Calculated properties

- Si_Hf defect in a free-standing 1T-HfS2 monolayer: rev-vdW-DF2 stable charge state at midgap Fermi level 0.00 e
- Hf_S defect in a free-standing 2H-MoS2 monolayer: rev-vdW-DF2 stable charge state at midgap Fermi level 0.00 e
- Au_S defect in a free-standing 2H-WS2 monolayer: dielectric-dependent range-separated hybrid r2SCAN stable charge state at midgap Fermi level 0.00 e, upper limit of the stable charge-state range 1 e, minimum stable charge state -1 e
- (O2)_Se in free-standing monolayer InSe: rev-vdW-DF2 stable charge state at midgap Fermi level 0.00 e